DFT results

Formula; Case; Theory; Remark; Result
clean copper (111) surface; "reaction [C2H3O2]* + Hf(MeCp)2Me(OMe) → Me* + [C2H3O2]Hf(MeCp)2(OMe)* (Hf(MeCp)2Me(OMe) = methoxo(methyl)bis(methylcyclopentadienyl)hafnium) at a full inhibitor layer of acetic acid (bound by AcOH → C2H3O2* + ½ H2; 6.7 per nm²), supercell area of 1.48 nm²"; rev-vdW-DF2//r²SCAN+rVV10; "not checked against measurements; a product has no bond to the surface, and might desorb"; reaction energy (from the separated reactants to the adsorbed products) -0.84 eV
antipolar orthorhombic (Pbca) Hf0.5Zr0.5O2 doped with 9.38 cat.% Ca, charge-compensated by oxygen vacancies on 4.69% of the O sites; zero pressure, one Zr15Hf14Ca3O61 SQS; r2SCAN; not checked against measurements; computed band gap (counting any defect levels) 4.2 eV